{"formula": "Al5As3P2", "sg": "R3m", "xc": "PBEsol", "mean electron mass [m_e]": 0.31}
{"formula": "Ca4Ga6O13", "sg": "I-43m", "xc": "r2SCAN", "mean electron mass [m_e]": 0.42}
{"formula": "Al2 As2 Ga1 In3 P4", "sg": "Cm", "xc": "PBEsol", "mean electron mass [m_e]": 0.08}
{"formula": "Au1 Lu1 O2", "sg": "P6_3/mmc", "xc": "LDA", "mean electron mass [m_e]": 0.43}
{"formula": "Ge1 Hf2 O8 Sn1", "sg": "Cmmm", "xc": "MGGAC", "mean electron mass [m_e]": 0.39}
{"formula": "Hf1 O8 Zr3", "sg": "Pm", "xc": "r²SCAN+D3(BJ)", "mean electron mass [m_e]": 1.11}
{"formula": "Ba1 I1 Lu1 O6", "sg": "P312", "xc": "r2SCAN", "mean electron mass [m_e]": 0.58}
{"formula": "CsZnInBr2Cl4", "sg": "C2", "xc": "LDA", "mean electron mass [m_e]": 0.56}
{"formula": "O9 Pb4 Ta2", "sg": "P6_3/m", "xc": "PBEsol", "remark": "doubtful", "mean electron mass [m_e]": 3.82}
{"formula": "Ge1 Si10 Sn3", "sg": "R3m", "xc": "r2SCAN", "remark": "doubtful: the gap is so narrow that the bands may be inverted", "mean electron mass [m_e]": 0.31}
{"formula": "At1 Br1 Hf2 N2", "sg": "C2/c", "xc": "optB88-vdW", "mean electron mass [m_e]": 0.46}
{"formula": "Ag1 K5 O2 Po1", "sg": "P4/mmm", "xc": "r2SCAN", "remark": "doubtful", "mean electron mass [m_e]": 0.55}
{"formula": "Na1 S1 Sc1 Te1", "sg": "Cc", "xc": "r2SCAN", "mean electron mass [m_e]": 0.75}
{"formula": "Cr2 Ni1 O6 Sn1", "sg": "R3", "xc": "r²SCAN+rVV10", "remark": "doubtful", "mean electron mass [m_e]": 2.19}
{"formula": "In2 N4 Sc1 Y1", "sg": "P2/m", "xc": "LDA", "mean electron mass [m_e]": 0.36}
{"formula": "As1 Ga5 P4", "sg": "I-4m2", "xc": "r²SCAN+SOC", "remark": "doubtful", "mean electron mass [m_e]": 0.32}